DFT results

We ran HISS on N on O's site in amorphous In-Ga oxide (In:Ga = 3:1) (at an O site originally bonded to In at 2.13 Å, In at 2.21 Å, In at 2.31 Å, In at 2.64 Å, Fermi level at the conduction band minimum, against ½N2 and ½O2) (remark: a learned potential made the glass; not checked against measurements, and a related check on crystals missed; one site in one model) and found that its ΔEf (charge +1) is 6.10 eV and its ΔEf (charge -1) is 4.24 eV.
We ran RPBE//rev-vdW-DF2 on cyclo[CCHCHCHCH]* on Co/Si-terminated CoSi2(110) (remark: the same calculation in rev-vdW-DF2 missed its lab check) and found that its formation energy with CH4(g) and H2(g) as reference states is 7.01 eV.
When O_i in a-Ga-Zn-O (Ga:Zn = 1:5) (at a site where it rests at charge 0 as a peroxide ion, with O bonded to Ga at 1.94 Å, Zn at 2.05 Å, Zn at 2.23 Å, and O bonded to Zn at 1.97 Å, Zn at 2.14 Å, Fermi level at the conduction band minimum, against ½O2) is calculated with HSE06 (remark: a learned potential made the glass; not checked against measurements, and a related check on crystals missed; one site in one model), the ΔEf (charge 0) is 0.93 eV and the ΔEf (charge -2) is -1.33 eV.
We ran optB88-vdW//rev-vdW-DF2 on CH2N adsorbed on Hf/N-terminated HfN(100) (remark: the same calculation in rev-vdW-DF2 missed its lab check; the program warned about an electronic state) and found that its E_form (ref. CH4(g), NH3(g), H2(g)) is 0.94 eV.
When Al(Me-amd)(CH3) adsorbed on Al-terminated θ-CuAl2(001) precovered with 8.2 N per nm² (1.46 nm² cell, Me-amd: N,N'-dimethylacetamidinate) is calculated with RPBE//rev-vdW-DF2 (remark: the same calculation in rev-vdW-DF2 missed its lab check on clean surfaces; the surface itself rearranges; the search may have missed a lower arrangement of the layer; may include a further rebuilding of the surface), the formation energy referenced to solid Al and gas-phase CH4, NH3 and H2 is 4.69 eV.
We ran RPBE//rev-vdW-DF2 on H(ads) on NiSi(111) with mixed Ni–Si termination and 10.4 Si(ads) per nm² already present (1.16 nm² cell) (remark: the same calculation in rev-vdW-DF2 missed its lab check on clean surfaces) and found that its E_f [reference species: H2(g)] is -0.58 eV and its change in adsorption energy relative to the clean surface (positive = weaker binding) is -0.05 eV.
When V_Ni in a-Zr61Ni39 (mean over sites) is calculated with r2SCAN (remark: not checked against measurements; a learned potential made the glass; only 2 sites gave a value; sites were chosen for an easy hop of the host's atom), the ΔEf relative to bulk nickel is 1.47 eV.
When O interstitial in amorphous InGaZnO4 (at a site where it rests at charge 0 as a peroxide ion, with O bonded to Ga at 1.91 Å, Ga at 2.08 Å, and O bonded to Zn at 2.00 Å, In at 2.17 Å, Fermi level at the conduction band minimum, against ½O2) is calculated with HSE06 (remark: a learned potential made the glass; not checked against measurements, and a related check on crystals missed; one site in one model; includes a lasting rearrangement of the glass), the ΔEf (charge -2) is -0.97 eV.
We ran HISS on an interstitial O2 molecule in amorphous Ga-Zn oxide (Ga:Zn = 5:1) (at a site beside a void where it rests at charge 0 as a triplet O2 molecule, with O bonded to Zn at 2.46 Å, and O bonded to no metal, Fermi level at the conduction band minimum, against O2 gas) (remark: a learned potential made the glass; not checked against measurements, and a related check on crystals missed; without dispersion; one site in one model) and found that its ΔEf (charge 0) is 1.54 eV, its ΔEf (charge -1) is 0.06 eV and its ΔEf (charge -2) is -1.40 eV.
When Mo(OH)Cl4 adsorbed on the Si-terminated (10-11) surface of hexagonal MoSi2 is calculated with RPBE//rev-vdW-DF2 (remark: the same calculation in rev-vdW-DF2 missed its lab check; the surface itself rearranges), the formation energy referenced to solid Mo and gas-phase HCl, H2O and H2 is -1.94 eV.
When an N vacancy near the interface of SiO2 on the polar faces of GaN (3.9 Å into the GaN from interface 1, the Ga face, (0001), of GaN against SiO2, at a site bonded to 4 Ga, Fermi level at the VBM of GaN, against N2 molecules) is calculated with HISS (remark: one site in one model; not checked against measurements), the ΔEf, charge state +2 is 0.20 eV, the ΔEf, charge state +1 is 1.06 eV, the ΔEf, charge state 0 is 4.47 eV and the ΔEf, charge state -1 is 7.87 eV.
When CH3CH2O adsorbed on Cu(111) is calculated with r2SCAN+rVV10//rev-vdW-DF2 (remark: the same calculation in rev-vdW-DF2 missed its lab check), the E_form (ref. CH4(g), H2O(g), H2(g)) is 1.19 eV.
When Mo(CH3C(CH2)(CH3)N)((CH3)3CN) adsorbed on Mo(110) is calculated with RPBE//rev-vdW-DF2 (remark: the same calculation in rev-vdW-DF2 missed its lab check; a ligand is bound by another atom than usual), the formation energy referenced to solid Mo and gas-phase CH4, NH3 and H2 is 6.93 eV.
When atomic C adsorbed on Ru/Si-terminated CsCl-type RuSi(110) is calculated with RPBE//rev-vdW-DF2 (remark: the same calculation in rev-vdW-DF2 missed its lab check), the formation energy with CH4(g) and H2(g) as reference states is 2.74 eV.
We ran HSE06 (relaxed in HSE06) on chlorine substituting for oxygen in amorphous indium gallium oxide with In:Ga = 1:1 (mean over sites, Fermi level at the conduction band minimum, against ½Cl2 and ½O2) (remark: a learned potential made the glass; not checked against measurements; some of its traps are shallow in r2SCAN, and may ionise in a larger cell) and found that its ΔEf (charge -1) is 3.61 eV.
We ran RPBE//rev-vdW-DF2 on Ir(cyclo[C(CHCH3)CHCHCHCH])(cod) adsorbed on Ir(211) (cod: 1,5-cyclooctadiene) (remark: the same calculation in rev-vdW-DF2 missed its lab check) and found that its formation energy (reference species: Ir(s), CH4(g), H2(g)) is 16.45 eV.